argutite (GeO$_2$), substitutional As impurity at the Ge site ($\mathrm{As_{Ge}}$), μ$_{tot}$(q = 0) = 1 μB, μ$_{tot}$(q = -1) = 0 μB
functional: DD-r2SCAN + one-dimensional multiphonon theory with HSE06 coupling
remark: one charge is never the lowest (negative U); near or past the s-wave limit, so it only shows fast capture; such values missed their lab check badly, and real capture can be far faster
electron capture cross-section σ$_n$ at 300 K via direct multiphonon emission, defect charge q = 0 before capture: 2.1e-13 cm²

gas-phase oxygen transfer Rh(acac)(cod) + N2O → RhO(acac)(cod) + N2, acac: acetylacetonate, cod: 1,5-cyclooctadiene
functional: PBE0-D3(BJ)//ωB97X-D3(BJ)
remark: the same calculation in ωB97M-V missed its lab check on activation energies; a far lower saddle may exist
ΔH‡(298 K) relative to separated reactants on the triplet surface: 182.3 kJ/mol

zinc blende GaP in F$\bar{4}$3m, substitutional Ru impurity at the Ga site ($\mathrm{Ru_{Ga}}$), q = +1, defect density 1×10²⁰ cm⁻³, RTA at 300 K, without phonon-carrier scattering
functional: HSE06 (partly with r2SCAN force constants) + T-matrix and Boltzmann transport
remark: the same calculation in r2SCAN missed its lab check on dopants that give free carriers; the defect's scattering is probably a little low; from a small supercell, whose images affect the defect strongly
ν at 50% cumulative κ$_L$: 1.9 THz
phonon MFP at 50% thermal conductivity accumulation: 830 nm

bare Rh(111), band of the rock of CH3 bonded to two Rh (the higher in wavenumber of 2 such; one mode per cell) at the reacting site after the step AlMe3 → AlMe2* + Me*, 1.0 nm² cell
functional: DFT-PBEsol
remark: such values missed their lab check in r2SCAN+rVV10; the product may have lower forms
harmonic normal-mode frequency: 790 cm-1

GaSe-type AlS in a parallel bilayer, interlayer slip from the AbbA BccB to the AbbA CaaC stacking, registry given bottom first, anions in caps
functional: DFT (LDA)
remark: not checked against measurements
2D elastic tensor component C$_{11}$ of one layer: 89.9 N/m
2D elastic tensor component C$_{12}$ of one layer: 22.6 N/m

polar orthorhombic (Pca21) Hf0.5Zr0.5O2 with Al on 6.25% of the cation sites and Ta on 6.25% of the cation sites, (001) film at 0% biaxial strain, one quasi-random Hf14Zr14Al2Ta2O64 cell, single domain, axis 1 the long one and 3 along the polarization as counted from fluorite
functional: DFT-PBEsol
remark: not checked against measurements
piezoelectric tensor element e33: -1.55 C m⁻²
piezoelectric tensor element e31: -2.18 C m⁻²
piezoelectric tensor element e32: -1.73 C m⁻²
piezoelectric tensor element e15: -0.38 C m⁻²
piezoelectric tensor element e24: 0.77 C m⁻²

As≡Ge3 in place of •Ge≡Ge3 near the (001) Ge/GeO$_2$ interface, at a depth of 1.4 Å in the Ge from interface 2
functional: DFT-r2SCAN
remark: one site in one model; shallow levels aren't counted
single stable charge state over the full range of E$_F$ in the Ge gap: 0.00 e

gaseous TiH(vinyl)3, name: hydridotrivinyltitanium
functional: ωB97M-V//ωB97X-D3(BJ)
cation relaxation energy (E$_{rearranged}$ − E$_{neutral}$ geometry): -3.78 eV

aqueous-phase Mo–O bond scission in the MoO$_3$ cluster model MoO$_2$(OH)-OMoO$_2$OH by CH3COOH, 3 additional explicit H₂O, etchant at 1 mol L⁻¹, path starting with binding of the new group at the metal center
functional: B3LYP-D4/C-PCM
remark: this method missed its lab check; the metal has fewer neighbors than in many solids, so may react far more easily than its film; the metal may hold too few waters; ωB97M-V's barriers on metals are below measured ones; forms with a further bridge, which can be much lower, were left out
Gibbs free energy at 25 °C of the upper point relative to the lower point (points taken from the ωB97M-V barrier): 40.5 kJ/mol

non-crystalline In–Ga–Zn oxide with [In]:[Ga]:[Zn] = 2:1:3, Zn atom (bonded to 4 O; 3.55 Å from the defect) at an O vacancy (charge +2; the missing O was bonded to 2 Ga and 2 Zn; nearest metals Ga at 1.9 Å, Zn at 2.4 Å, Ga at 2.4 Å, Zn at 2.5 Å and Zn at 3.6 Å)
functional: DFT-r2SCAN
remark: not checked against measurements; a learned potential made the glass; includes a lasting rearrangement of the glass; without the cell's charged background, about 0.2 eV higher per unit of positive charge; with the core hole its sign may differ
Zn 1s BE shift (initial state only) vs. mean Zn BE of the defect-free film: -0.41 eV
initial-state ΔBE(Zn 1s) vs. the same atom without the defect: -0.04 eV

monoclinic ZrO$_2$, complex formed by a substitutional Cl impurity at the O site and a substitutional N impurity at the O site ($\mathrm{Cl_{O}}$–$\mathrm{N_{O}}$), charge -1, spin 1/2, on the O site with 4 Zr at a mean 2.21 Å and the O site with 3 Zr at a mean 2.09 Å, about C1 symmetry, nucleus: N with 4 Zr at 2.13 to 2.24 Å, part of the defect, 4.81 Å from the atom with the most spin
functional: DFT-HSE06
¹⁴N principal hyperfine coupling constant (smallest in magnitude): -0.02 MHz
¹⁴N principal hyperfine coupling constant (middle by magnitude): -0.06 MHz
A(¹⁴N) principal value (largest in magnitude): -0.11 MHz
core contribution to A$_{iso}$(¹⁴N): 0.02 MHz

low-cristobalite SiO$_2$ (101) facet carrying trimethylsilyloxy groups at 2.4/nm² and OH at 2.4/nm², S atom (in Cl2OS; bonded to O and 2 Cl, and to C of the surface) of reacted SOCl2 (turned into CH3Cl2OS (with CH3 from the slab, on Si)), adsorption density 0.61 nm⁻²
functional: r2SCAN ΔSCF on r2SCAN+rVV10 geometries
remark: not checked against measurements; one of several forms of this termination; other products may be lower
initial-state part of the S 2p3/2 BE shift, referenced to S bonded to O and 2 Cl in gaseous SOCl$_2$: -1.21 eV

amorphous Al$_2$O$_3$ capacitor with TaN(001) electrodes, Al atom (bonded to 3 O at 1.74 to 2.04 Å and 1 N at 1.89 Å; 2.0 Å into the amorphous Al2O3 from the electrode's outer plane) in a stack
functional: r2SCAN ΔSCF
remark: atoms' shifts narrowly missed their lab check; one small model of the interface; the stack has a lower, rebuilt form; the oxide's binding energies are probably too high
Al 2p BE (vs. E$_F$, calibrated to one measured line): 75.28 eV

wurtzite AlN in P6$_3$mc, complex formed by a substitutional Ge impurity at the Al site and a substitutional Zn impurity at the Al site ($\mathrm{Ge_{Al}}$–$\mathrm{Zn_{Al}}$), charge +1, spin 1/2, about C1 symmetry, nucleus: Al with 4 N at 1.86 to 1.90 Å, 1.9 Å from the atom with the most spin
functional: PBEsol on HSE06 geometries
remark: the isotropic part lacks core polarization
²⁷Al isotropic hyperfine coupling constant: -15.6 MHz
b(²⁷Al) = (A$_∥$ − A$_{iso}$)/2: 0.75 MHz

Pt adatom on free-standing penta-PdSe$_2$ monolayer
functional: rev-vdW-DF2
remark: such values missed their lab check
charge-state transition level (-1/-2) referenced to the VBM: 2.18 eV
charge-state transition level (-1/-2) under the CBM: -0.79 eV
Fermi-level position of the -1/-2 charge-state transition, with the vacuum level as zero: -3.42 eV

SiH$_3$N(CH$_3$)$_2$(ads) → N(CH$_3$)$_2$(ads) + SiH$_3$(ads) on Si-terminated WSi$_2$(112) (tetragonal phase) precovered with 6.4×10¹⁴ Br atoms/cm², in-plane cell area 1.24 nm²
functional: RPBE//rev-vdW-DF2
remark: the layer has a lower arrangement that the search missed; the surface itself rearranges; it binds differently on the clean surface
E$_{TS}$(covered) − E$_{TS}$(clean), both relative to the gas phase: 3.16 eV

amorphous GaZnO_x (Ga/Zn = 5/1), O atom (of a hydroxyl; neighbours Ga at 2.03 Å (which has 4 O), Ga at 2.10 Å (5 O), Zn at 2.36 Å (5 O); H at 0.981 Å; 0.98 Å from the defect) at interstitial H (charge +1; as a hydroxyl; nearest metals Ga at 2.4 Å, Ga at 2.4 Å, Ga at 2.5 Å, Ga at 2.9 Å and Zn at 3.1 Å)
functional: r2SCAN with a full core hole
remark: such values missed their lab check; a learned potential made the glass
oxygen K-edge absorption threshold shift ΔE relative to the same atom in the absence of the defect: 1.72 eV
O K-edge absorption centroid shift relative to the same atom without the defect: 0.64 eV

orthorhombic HfO$_2$ in Pca2$_1$, complex formed by a substitutional Al impurity at the Hf site and a substitutional F impurity at the O site ($\mathrm{Al_{Hf}}$–$\mathrm{F_{O}}$), charge state -1, total spin 1/2, O site with CN = 3 (avg. O–Hf 2.10 Å), point group ≈ C1
functional: DFT-HSE06
remark: this charge is never the stable one; the electron may be partly the host's own
total aluminum spin population: 0.00 electrons
total fluorine spin population: 0.07 electrons
total hafnium spin population: 0.62 electrons
total oxygen spin population: 0.31 electrons

zinc blende ZnTe, substitutional P impurity at the Te site ($\mathrm{P_{Te}}$), charge -1, Td symmetry, local vibrational mode: the highest of 2, 3-fold degenerate
functional: DFT-r2SCAN
fractional contribution of the defect's phosphorus atom to the kinetic energy of the mode: 0.80
squared amplitude of the normalized mass-weighted eigenvector on a Zn atom 2.33 Å from the defect P, largest of 4 such values: 0.05
2nd largest fractional contribution to the mode kinetic energy among the 4 Zn neighbours 2.33 Å away from the P of the defect: 0.05
mode KE fraction on one Zn at 2.33 Å from defect P (3rd highest of 4 values): 0.05
4th largest fractional contribution to the mode kinetic energy among the 4 Zn neighbours 2.33 Å away from the P of the defect: 0.05

wurtzite GaN in P6$_3$mc, complex formed by a substitutional Al impurity at the Ga site and a substitutional Cd impurity at the Ga site ($\mathrm{Al_{Ga}}$–$\mathrm{Cd_{Ga}}$), q = -1
functional: DFT-r2SCAN
N Bader charge (one atom, 3.6 Å from the defect center): -1.59 e
mean Bader charge on 4 Ga atoms at 4.2 Å from the defect centre: 1.61 e
Ga Bader charge (one atom, 4.3 Å from the defect center): 1.61 e
Ga Bader charge (one atom, 4.8 Å from the defect center): 1.61 e

the first transition state in the aqueous cleavage of the Ge-Ge bond of Ge(GeH3)(OH)2-GeH3 (a cluster model of germanium) by HF, 4 further explicit waters, etchant at 1 mol/L, associative path; at this point: Ge-F forms and 2 H transfers
functional: ωB97M-V/SMD//B3LYP-D4
WBI of the Ge–Ge bond to the leaving group: 0.94
partial charge on the central Ge from IAO population analysis: 0.92 e
leaving Ge atom charge (IAO): 0.27 e
Wiberg bond index (WBI) for the incipient Ge–F bond: 0.13

bare (100)-oriented ZrN surface, ordered monolayer of the phosphonic acid C18H39O3P (R-PO(OH)2 → RPO3H* + ½ H2, R = octadecyl)
functional: optB88-vdW on rev-vdW-DF2 geometries
remark: this kind of calculation missed its lab check
most stable coverage by energy per molecule (among 3.18, 3.82 and 4.77): 3.82 molecules/nm²

decomposition of chemisorbed or physisorbed SiClI$_3$ to surface-bound SiClI$_2$ and I on Co/Si-terminated CoSi$_2$(110)
functional: RPBE//rev-vdW-DF2
transition-state energy relative to the gas-phase reactant: 0.32 eV

Zn in place of one Mo atom 2.3 Å below the Mo/Si-terminated tetragonal MoSi2(110) surface
functional: BEEF-vdW on rescaled rev-vdW-DF2 geometries
remark: the same calculation in rev-vdW-DF2 missed its lab check on pure metals
E$_f$(Zn_Mo) with respect to solid Zn and Mo: 3.52 eV
segregation energy relative to the equivalent site 4.6 Å below the surface (negative if this site is favored): -0.28 eV